monoclinic CuInGaO<sub>4</sub> (copper indium gallium oxide) (P2<sub>1</sub>/m, No. 11) / DFT (r2SCAN) / shear modulus 60 GPa / Young's modulus 161 GPa
tetragonal Li-Zr-Pt-Cu compound Li<sub>5</sub>Zr<sub>6</sub>PtCu<sub>24</sub> (P-4m2, No. 115), (101) face / DFT (PBEsol) / γ<sub>surf</sub> 1.78 J/m^2
tetragonal gadolinium pyrosilicate (P4<sub>1</sub>2<sub>1</sub>2, No. 92) / DFT (r2SCAN) / volumetric mass density 5.79 g cm⁻³ / energy relative to competing phases 12 meV/atom / cohesive energy E<sub>c</sub> 6.82 eV/atom; vs measured: Gd2Si2O7 (Pna21): density 5.33 g/cm³ (directly measured density)
orthorhombic YSnGe (yttrium tin germanide) (Cmcm, No. 63) / DFT (r2SCAN) / bulk elastic modulus 71 GPa
monoclinic CoOs<sub>3</sub>As<sub>8</sub> (cobalt osmium arsenide) (C2/m, No. 12), H interstitial (H<sub>i</sub>) / DFT (r2SCAN) / net cell magnetic moment change ΔM for one added H atom -1 Bohr magnetons
tetragonal Ni-Ru-Pt compound Ni<sub>6</sub>RuPt<sub>5</sub> (P4/mmm, No. 123), H interstitial (H<sub>i</sub>) / DFT (r2SCAN) / interstitial hydrogen binding energy -0.18 eV / ΔV<sub>rel</sub>(H_i) 3.4 Å³ / net cell magnetic moment change ΔM for one added H atom -0.05 Bohr magnetons / net magnetic moment reduction caused by one added H atom 0.05 Bohr magnetons
monoclinic N<sub>2</sub>H<sub>8</sub>CsAgZn<sub>4</sub>F<sub>12</sub> (Pm, No. 6) / hybrid DFT (HSE06) / theoretical smallest direct gap 5.38 eV / theoretical E<sub>g</sub> (with SOC) 5.13 eV
orthorhombic PdCuSi<sub>2</sub>O<sub>6</sub> (Pmna, No. 53) / r2SCAN+U+rVV10 / bulk elastic modulus 55 GPa